Simulation summary

Within DFT (LDA), a stack of α-In2Se3 (fourfold side down), α-In2Se3 (fourfold side up) and α-In2Se3 (fourfold side down) (bottom to top) in AbBcA CbAaC BcCaB stacking (stacking notation starts at the bottom, capitals mark anions) (remark: not checked against measurements) is found to have a difference in mean electrostatic potential at the atomic sites (layer 2 minus layer 1, counted from the bottom) of -40.9 mV and a difference in mean electrostatic potential at the atomic sites (layer 3 minus layer 2, counted from the bottom) of -6.4 mV.

Within PBE0-D3(BJ)/SMD//B3LYP-D4, the aqueous cleavage of the Si-N bond of Si(NH2)2(OH)-NHSiH3 (a cluster model of silicon nitride) by water (helped by NH4⁺) (3 extra explicit H2O, [etchant] = 1 M, associative pathway) (remark: this method missed its lab check; the change with temperature is unreliable; ωB97M-V's Si-N barriers are far below those from measured etch rates) is found to have a lg(k/s⁻¹) per bond from Eyring theory at 80 °C and c(etchant) = 1 mol/L of 5.0.

Within rev-vdW-DF2, an adlayer of acac on Ru/Si-terminated CsCl-type RuSi(110) (0.97 nm² cell, acac: acetylacetonate) is found to have a work function of the adsorbate-covered surface at 1.0 per nm² of 4.09 eV, a mean Bader partial charge summed over each adsorbate, at 1.0 adsorbates per square nanometer of -0.98 e, a work function of the adsorbate-covered surface at 2.1 per nm² of 4.20 eV, a mean Bader partial charge summed over each adsorbate, at 2.1 adsorbates per square nanometer of -1.58 e, a work function of the adsorbate-covered surface at 3.1 per nm² of 2.81 eV and a mean Bader partial charge summed over each adsorbate, at 3.1 adsorbates per square nanometer of -1.05 e.

Within hybrid DFT (HSE06), (In, Nb) co-doped monoclinic HfO2 (P21/c) with 12.5% In and 12.5% Nb on the cation sites (zero external stress, random alloy modelled by one Hf24In4Nb4O64 SQS) (remark: not checked against measurements) is found to have a calculated E_gap (counting any defect levels) of 4.5 eV.

Within PBE0-D3(BJ)//ωB97X-D3(BJ), the gas-phase dissociative electron attachment e⁻ + BH(OiPr) → BH⁻ + OiPr (remark: not checked against measurements) is found to have a 0 K thermochemical threshold energy of 4.98 eV.

Within RPBE//r2SCAN+rVV10, the reaction Mg* + GeCl4(g) → [1 Ge in Mg's place, with 2 Cl adsorbed]* + MgCl2(g) at a top Mg atom (originally bonded to 5 O) on clean MgO(100) (A = 1.41 nm² per surface cell) (remark: not checked against measurements) is found to have an energy of reaction for the conversion of 0.86 eV.

hcp Ru asymmetric 22° GB (10 -9 -1 7)/(5 -11 6 7) with interstitial C (site 20 of 101, sorted from most to least stable with an ML potential, 0.84 solute atoms nm⁻²) was studied in DFT-PBEsol (remark: not checked against measurements), where its segregation energy vs. lowest-energy bulk site in Ru (E_seg < 0: bound) equals -1.33 eV.

interstitial oxygen near the interface between amorphous HfO2 and the underlying amorphous InGaZn4O7 (4.3 Å from interface 1 in a-HfO2, coordinated by 2 Hf and 1 O in the +2 charge state and by 3 Hf in the -2 charge state) was studied in TASK (remark: one site in one model; a metastable level in HSE06; the glass itself may hold the carrier; not converged with the cell's size; the same calculation in HSE06 missed its lab check), where its (0/-1) charge transition level above the VBM of amorphous InGaZn4O7 equals 1.51 eV and its (-1/-2) charge transition level above the VBM of amorphous InGaZn4O7 equals 0.66 eV.

Within DFT (r2SCAN), an O atom (bonded to 1 In and 2 Ga; to 2 In and 2 Ga without the defect; 3.03 Å from the defect) at an O vacancy holding one H (charge +1; as H on metal; the missing O was bonded to 1 In, 1 Ga and 2 Zn; nearest metals Zn at 1.7 Å, Zn at 1.8 Å, Ga at 2.1 Å, In at 3.0 Å and Zn at 3.2 Å) in InGaZnO4 (amorphous, quench rate = 3 K/ps) (remark: such values missed their lab check; a learned potential made the glass; includes a lasting rearrangement of the glass) is found to have an electric quadrupole coupling constant C_Q of the O-17 nucleus of -5.37 MHz and a η (EFG) of 0.68.

a substrate-free TiO2 film (tetragonal rutile, P42/mnm) with (110) orientation and 6 layers of cations (uncovered surfaces) was studied in r2SCAN+rVV10 (remark: not checked against measurements; these methods wrongly put other TiO2 phases below rutile), where its energy relative to bulk rutile (P42/mnm) equals 173.2 meV per cation.

Within ωB97X-D3(BJ), gaseous Ni(vtms)(CO)2⁻ (doublet, anion of: dicarbonyl(vinyltrimethylsilane)nickel) is found to have a shortest Ni–C bond length (central atom to ligand) of 1.769 Å, a largest Ni–C separation between centre and ligand of 2.021 Å, a C–Ni–C interatomic angle of 116 °, a smallest C-Ni-vtms angle of 122 degrees and a largest C-Ni-vtms angle of 123 degrees.

Within r2SCAN molecular dynamics, one impact of a neutral 4 eV Xe atom on bare (111) face of Pt (45° off-normal incidence, aimed along a line 0.88 Å from one top-layer Pt atom and 1.29 Å from another, substrate temperature 0 K) (remark: not checked against measurements; one trajectory, not a mean) is found to have an E_kin(reflected Xe) of 2.11 eV, a final-to-initial energy ratio of scattered Xe of 52.7 %, an angle of emergence of the backscattered Xe from the normal of 45 ° and a scattering angle θ of reflected xenon (from the direction of incidence) of 90 °.

(Gd, Ta) co-doped monoclinic HfO2 (P21/c) with 6.25% Gd and 6.25% Ta on the cation sites (zero external stress, random alloy modelled by one Hf28Gd2Ta2O64 SQS) was studied in r2SCAN+rVV10, where its effective CN of Gd equals 6.8, its average bond distance of Gd to its bonded neighbors equals 2.274 Å, its effective CN of Hf equals 6.7, its average bond distance of Hf to its bonded neighbors equals 2.127 Å, its effective CN of Ta equals 6.6 and its average bond distance of Ta to its bonded neighbors equals 2.044 Å.

Within DFT-PBEsol, wurtzite AlN with Y on 16.7% of the cation sites ((0001) film at 0% biaxial strain, one quasi-random Al40Y8N48 cell, uniform polarization reversal through the layered hexagonal structure) (remark: not checked against measurements) is found to have a barrier height for polarization switching of 355.3 meV per formula unit and an energy difference between the reversed and initial states at fixed dopant positions of 4.5 meV per formula unit.

Sr on Hf's site in monoclinic HfO2 [P21/c] (charge -2) was studied in DFT (r2SCAN) (remark: such values missed their lab check), where its initial-state O 1s core-level shift (CLS, binding-energy scale) from the perfect lattice for one atom in the shell 2.3 Å from the defect center, ranked 3rd of the shell's 3 site classes by decreasing value equals -1.09 eV, its oxygen 1s initial-state chemical shift in binding energy, referenced to the perfect lattice, for the atom with the 2nd highest value among 3 distinct kinds lying 2.3 Å from the centre of the defect equals -0.96 eV, its initial-state O 1s ΔBE referenced to the defect-free host (1 atom, distance to defect center 2.3 Å, algebraic maximum over 3 nonequivalent sites at that distance) equals -0.80 eV, its initial-state ΔEB(O 1s) w.r.t. perfect crystal (avg. of 2 atoms at r = 2.4 Å from defect center, lower-valued of 2 site types at this r) equals -0.86 eV, its initial-state O 1s core-level shift (CLS, binding-energy scale) from pristine bulk for one atom in the shell 2.4 Å from the defect center, higher in value of the shell's 2 site classes equals -0.68 eV and its initial-state O 1s BE shift vs. pristine bulk (one atom, 2.5 Å from defect center) equals -0.82 eV.

Within CCSD(T)//ωB97X-D3(BJ), the gas-phase ion-pair formation e⁻ + H2NCH2CH2NH2 → NH2CH2CH2NH⁺ (rearranged) + H⁻ + e⁻ (parent molecule: ethylenediamine) (remark: not checked against measurements) is found to have a 0 K thermochemical threshold energy of 8.56 eV.

Within rev-vdW-DF2//r2SCAN+rVV10, the reaction EtOH → OEt* + H* (by O-H scission; EtOH = ethanol) on hydroxylated monoclinic ZrO2(-111), with 4.5 bridging OH per nm² (1.33 nm² cell) (remark: r2SCAN+rVV10 missed its lab check on barriers; a lower path may exist) is found to have a ΔE‡ relative to the separated reactants of -0.74 eV.

A surface O atom (bonded to 2 Al, and to Ru of the adsorbate; accepting an H bond from O; 0.1 Å below the adsorbate-free surface's top heavy atom) beside the adsorbed product of the step O-H* + Ru(EtCp)2 → O-Ru(EtCp)* + EtCpH on hydroxylated α-Al2O3(0001), with 15.3 bridging OH per nm² (coverage 0.73 per nm²) was studied in HSE06 ΔSCF on r2SCAN+rVV10 geometries (remark: its lab check passed, but had no case like this; the product may have lower forms), where its O 1s core ionization energy (relative to the vacuum level of the surface with no adsorbate, calibrated using one experimental peak) equals 532.82 eV and its O 1s CLS relative to the substrate component equals -1.33 eV.

the gas-phase dissociative ionization e⁻ + Mo(OMe)3 → Mo(OMe)2 + OCH3⁺ (rearranged) + 2 e⁻ was studied in r2SCAN-D4//ωB97X-D3(BJ) (remark: not checked against measurements; a ground state's spin is unsure), where its 0 K thermochemical threshold energy equals 11.65 eV.

one He atom on free-standing monolayer 1H-WS2 with two S vacancies, one in each face and as close as they can be was studied in rev-vdW-DF2 on r2SCAN+rVV10 geometries (remark: r2SCAN+rVV10 missed its lab check on the few such cases measured), where its physical adsorption energy (negative = energetically favorable) equals -0.031 eV.

Within DFT-PBEsol, lanthanum–silicon divacancy in LaSi2 (lanthanum silicide) [I4_1/amd] (remark: the same calculation in r2SCAN missed its lab check on diffusion in compounds) is found to have an effective energy of formation of the defect at 300 °C, stoichiometric crystal of 1.94 eV.

Within ωB97M-V/SMD//B3LYP-D4, the aqueous cleavage of the Ge-Si bond of Ge(OSiH3)3-SiH3 (a cluster model of SiGe under its native oxide) by HF (explicit solvation by 3 further H2O, 1 mol/L etchant, second pathway other than the lowest identified, proceeding associatively) (remark: this method missed its lab check; ωB97M-V's barriers for Ge and SiGe are far above those from measured etch rates) is found to have a Δ‡G at 25 °C (greatest increase from the reactants or any preceding local minimum) of 201.7 kJ/mol.

An O atom (neighbours Ga at 1.82 Å (which has 4 O), Ga at 1.85 Å (3 O), Zn at 1.97 Å (4 O); 3.39 Å from the defect) at an O vacancy (charge +1; the missing O was bonded to 2 Ga and 1 Zn; nearest metals Ga at 1.9 Å, Zn at 2.6 Å, Ga at 2.9 Å, Zn at 3.1 Å and Zn at 3.2 Å) in amorphous 1:1:2 indium-gallium-zinc oxide was studied in LAK on r2SCAN geometries (remark: a learned potential made the glass; this form is never the stable one in HSE06), where its atomic s spin population ρs in the PAW sphere equals 0.008 electrons and its p spin population ρp inside the atom's PAW sphere equals 0.060 electrons.

Within DFT (r2SCAN), the Cu vacancy on Al-terminated D513 Cu2Al3(0001) (ideal cut) (remark: this method missed its lab check on pure metals' adatoms; its lowest form is Al vacancy plus Al on Cu's site; a lower path may exist; another, rearranged cut of this plane is lower; this ideal face wouldn't be stable in equilibrium) is found to have a hopping barrier of 1.65 eV, a Q (E_f + Em) for the stoichiometric crystal at 300 °C of 2.78 eV and a migration barrier counted from the lowest metastable state on its path of 1.48 eV.

Within harmonic transition-state theory on r2SCAN+rVV10//rev-vdW-DF2, the surface reaction CH3C(CH)CH2_ads → CH3C(CH)CH_ads + H_ads on RhAl(110), Al/Rh termination (remark: the same calculation in rev-vdW-DF2 missed its lab check on barriers) is found to have a log10 of the rate constant of the forward reaction in s⁻¹ at 200 °C of 8.1, a log10 of the rate constant of the forward reaction in s⁻¹ at 300 °C of 9.0, a log10 of the rate constant of the forward reaction in s⁻¹ at 400 °C of 9.7 and a log10 of the backward rate constant in site⁻¹ s⁻¹ at 300 °C and unit coverages of 8.5.

gaseous GeMe3(O2CH)⁻ (doublet, in loosely held pieces, anion of: (formato)trimethylgermane) was studied in ωB97X-D3(BJ) (remark: the ion is at best metastable), where its zero point energy (ZPE) equals 3.560 eV.

an isolated pair of neutral W and Pb atoms (lowest electronic state found, relative to the separate atoms) was studied in scalar-relativistic CCSD(T) (remark: not checked against measurements; lacks spin-orbit coupling, which matters here), where its E_int at R = 1.2 Å equals 147.2 eV, its E_int at R = 1.3 Å equals 97.56 eV, its E_int at R = 1.4 Å equals 64.84 eV, its E_int at R = 1.5 Å equals 42.51 eV, its E_int at R = 1.6 Å equals 27.70 eV and its E_int at R = 1.8 Å equals 11.13 eV.

an isolated pair of neutral Na and Zr atoms (lowest electronic state found, head-on collision, by centre-of-mass energy) was studied in scalar-relativistic PBE0 (remark: not checked against measurements), where its distance of closest approach at 1 eV equals 2.149 Å, its distance of closest approach at 3 eV equals 1.881 Å, its distance of closest approach at 10 eV equals 1.555 Å, its distance of closest approach at 30 eV equals 1.271 Å, its distance of closest approach at 100 eV equals 0.948 Å and its distance of closest approach at 300 eV equals 0.698 Å.

Within transition-state theory on r2SCAN+rVV10, tetrakis(dimethylamido)hafnium adsorbed on a full inhibitor layer of methanethiol (bound by MeSH → CH3S* + ½ H2; 8.1 per nm²), less one molecule per cell, on bare W(110) slab (1.48 nm² periodic slab, gas held at 10 Pa) (remark: not checked against measurements; the reference layer relaxed to a lower form; with estimated vibrations) is found to have a log10 of the equilibrium fractional coverage by the intact molecule at 250 °C, ignoring reactions of -8.2.

gaseous Si(O)H2⁻ (doublet, anion of: dihydridooxosilicon) was studied in ωB97X-D3(BJ), where its zero point energy (ZPE) equals 0.455 eV.

the gas-phase reaction RuCpH(CO)2 → RuCp(CO)2 + H was studied in a collision-limit estimate on CCSD(T)//PBE0-D3(BJ) (remark: not checked against measurements), where its upper limit of log10 k∞ (k∞ in s⁻¹) at 200 °C equals -18.6, its upper limit of log10 k∞ (k∞ in s⁻¹) at 300 °C equals -12.4 and its upper limit of log10 k∞ (k∞ in s⁻¹) at 400 °C equals -8.1.

Within DFT-PBEsol, the band of the bend of AsH bonded to three Al (the higher in wavenumber of 2 such; one mode per cell) at the reacting site after the step AsH2C(CH3)3(g) → AsHC(CH3)3* + H* (at two bonded surface atoms (bare Al and bare As)) on clean AlAs(110) (A_cell = 1.4 nm²) (remark: not checked against measurements; the product may have lower forms) is found to have an out-of-plane IR intensity per cell of 0.0 km/mol.